Simulation summary

YIrBi in P-62m, #189, (10-10) surface, 13.1 Å film; MS0; density of states within about 0.2 eV of the Fermi energy: 0.549 states/eV per atom
VCr5 in Cmmm, #65; r²SCAN+rVV10; density of states within about 0.2 eV of the Fermi energy: 0.516 states/eV per atom
ordered LaGa0.8Al0.2 in P4/mmm, #123, (110) surface, 10.5 Å film; hybrid DFT (HSE06); density of states within about 0.2 eV of the Fermi energy: 0.463 states/eV per atom
UPtSn in P-62m, #189; BLYP+SOC; density of states within about 0.2 eV of the Fermi energy: 1.885 states/eV per atom; maximum spin magnetic moment on a single atom: 2.021 μ_B; maximum absolute local orbital moment: 2.316 μ_B
elemental selenium (Se) in Pm-3m, #221; vdW-DF3-opt1; density of states within about 0.2 eV of the Fermi energy: 0.500 states/eV per atom; average Fermi velocity: 15.89 10⁵ m/s
Ca4Mg5Sc in P4/mmm, #123, (110) surface, 8.0 Å film; DFT (r2SCAN); density of states within about 0.2 eV of the Fermi energy: 1.012 states/eV per atom
In2Cu2Sn in C2/c, #15; DFT (r2SCAN); density of states within about 0.2 eV of the Fermi energy: 0.323 states/eV per atom; G_Hill: 30.00 GPa; VRH Young's modulus: 78.85 GPa; Hill-averaged Poisson ratio: 0.314; speed of sound (longitudinal, polycrystalline): 3.761 km s⁻¹; polycrystalline transverse sound velocity: 1.957 km s⁻¹
Sc3Se, (001) film, about 8 Å thick, with Al for the outermost Sc; DFT (r2SCAN); density of states within about 0.2 eV of the Fermi energy: 0.666 states/eV per atom